Simulation summary

Formula & Symmetry & Theory & Average first-shell bond length around the Co site [angstrom] \\
\hline
cobalt monosilicide (CoSi) & C2/m & DFT (r2SCAN) & 2.404 \\